First-principles data

With HISS, we obtain for a Li dopant on an Al site in alpha-Al2O3 (total magnetization (μB): 0 for q = 0, 1 for q = -1) a ΔQ in the one-dimensional configuration coordinate diagram (0/-1) of 4.93 amu^½ Å and a largest single-atom relaxation between charge states 0 and -1 of 0.84 Å.